Simulation summary

Calculations on γ-titanium aluminide [P4/mmm] (+2% [100] uniaxial strain) with revTPSS yield a density of states within about 0.2 eV of the Fermi energy of 0.869 states/eV per atom, an average Fermi velocity of 3.797 10⁵ m/s, a strain energy per atom of 3.169 meV atom⁻¹ and a uniaxial stress (+ tensile, − compressive) of 3.095 GPa.